{"compound": "Sc3Zr3Ni2", "space_group": "Cm, #8", "method": "r2SCAN", "modulus of rigidity [GPa]": 33, "Young's modulus (Y) [GPa]": 87}
{"compound": "Ba4Sr2C9", "space_group": "C2/m, #12", "method": "r2SCAN+rVV10", "modulus of rigidity [GPa]": 26, "Young's modulus (Y) [GPa]": 69}
{"compound": "BaPd5", "space_group": "P6/mmm", "method": "r2SCAN", "modulus of rigidity [GPa]": 42, "Young's modulus (Y) [GPa]": 112}
{"compound": "Tb4Al13", "space_group": "Im-3m, #229", "method": "r2SCAN", "modulus of rigidity [GPa]": 40, "Young's modulus (Y) [GPa]": 103}
{"compound": "Li4Ir7As6", "space_group": "Im-3m, #229", "method": "r2SCAN", "modulus of rigidity [GPa]": 95, "Young's modulus (Y) [GPa]": 240}
{"compound": "KNa2BiTe3", "space_group": "P213, #198", "method": "r2SCAN", "modulus of rigidity [GPa]": 8, "Young's modulus (Y) [GPa]": 20}
{"compound": "In2GeS4", "space_group": "Imma", "method": "r2SCAN+rVV10", "modulus of rigidity [GPa]": 20, "Young's modulus (Y) [GPa]": 56}
{"compound": "CrNb2SiO10", "space_group": "P-4, #81", "method": "r2SCAN+rVV10", "modulus of rigidity [GPa]": 55, "Young's modulus (Y) [GPa]": 128}
{"compound": "Co3Ge2", "space_group": "R-3m, #166", "method": "r2SCAN", "modulus of rigidity [GPa]": 84, "Young's modulus (Y) [GPa]": 213}
{"compound": "NiCuAl3", "space_group": "P3m1", "method": "r2SCAN", "modulus of rigidity [GPa]": 95, "Young's modulus (Y) [GPa]": 229}
{"compound": "KBaMn3As3", "space_group": "P4/nmm, #129", "method": "r2SCAN+rVV10", "modulus of rigidity [GPa]": 26, "Young's modulus (Y) [GPa]": 65}
{"compound": "Ba6RuO8", "space_group": "I4/mmm, #139", "method": "r2SCAN", "modulus of rigidity [GPa]": 46, "Young's modulus (Y) [GPa]": 119}
{"compound": "NiAs-type MgSe", "method": "r2SCAN+rVV10", "modulus of rigidity [GPa]": 39, "Young's modulus (Y) [GPa]": 98}
{"compound": "Mg7VO8", "space_group": "Fm-3m, #225", "method": "r2SCAN", "modulus of rigidity [GPa]": 130, "Young's modulus (Y) [GPa]": 311}
{"compound": "Heusler Co2FeSi", "method": "r2SCAN", "modulus of rigidity [GPa]": 124, "Young's modulus (Y) [GPa]": 315}
{"compound": "AlWO4", "space_group": "C2/m", "method": "r2SCAN+U", "modulus of rigidity [GPa]": 153, "Young's modulus (Y) [GPa]": 385}